Simulation summary

monoclinic HfO2 (P21/c), In on Hf's site next to In on Hf's site, charge -1, spin 1/2, about C1 symmetry, nucleus: O with 2 Hf at 2.01 to 2.04 Å and 1 In at 2.22 Å, 2.74 Å from the atom with the most spin | r²SCAN on HSE06 geometries (remark: this charge is never the stable one) | ¹⁷O quadrupole coupling constant 0.77 MHz | Voronoi spin population of the atom 0.063 electrons
bare (110)-oriented Mo, band of the rock of CH3 bonded to C (mixed with the wag of CH2 bonded to C and Zn; the 2nd highest in wavenumber of 5 such; one mode per cell) at the reacting site after the step ZnEt2 → ZnEt* + Et*, slab model with a cell area of 1.1 nm² | r²SCAN+rVV10 (remark: not checked against measurements; the product may have lower forms) | IR intensity per cell from the dynamic dipole normal to the surface 25 km/mol